isolated slab with 6 metal-atom layers built from bulk P21/c ZrO₂ in the (001) orientation, 2×1 cell, bare, doped with 1 Y for Zr and 1 interstitial H per 54 Å² cell, dopants in the second cation layer; r2SCAN on r2SCAN+rVV10 geometries (remark: not checked against measurements); incorporation energy of Y from bixbyite Y₂O₃ and H₂O, with monoclinic ZrO₂ as by-product: -0.666 eV per Y; dopant-induced shift in the vacuum-level step ΔE_vac (dopant side minus far side): -0.30 eV
free-standing (101) slab of tetragonal (P42/nmc) Hf₀.₅Zr₀.₅O₂ with 6 cation layers, indexed on a 3.6 × 3.6 × 5.2 Å cell, Hf and Zr in alternate planes, with 2 H2O taken up on each face, doped with 2 Y for Hf and 1 O vacancy per 45 Å² cell, dopants in the middle layers; r2SCAN+rVV10 (remark: not checked against measurements); ΔE_sol (host + bixbyite Y₂O₃ → doped host + monoclinic HfO₂): -0.262 eV per Y